compound, space group, case, functional, result
MoNiRu, P-6m2, on the lattice of MoNiCu, LDA (VWN), DOS within ~0.2 eV of E_F 1.444 states/eV per atom; average Fermi velocity 3.002 10⁵ m/s; largest on-site spin moment 0.000 μ_B
PtCoMoTa, Pmmm, -, r2SCAN+rVV10, DOS within ~0.2 eV of E_F 0.506 states/eV per atom; average Fermi velocity 5.603 10⁵ m/s
Sn₃Se₄Te₂, P3̄m1, lattice parameters set to Pt₃Se₄Te₂ values, rVV10, DOS within ~0.2 eV of E_F 0.424 states/eV per atom
La2Ni3Ga, P-6m2, -, DFT-LDA, DOS within ~0.2 eV of E_F 0.847 states/eV per atom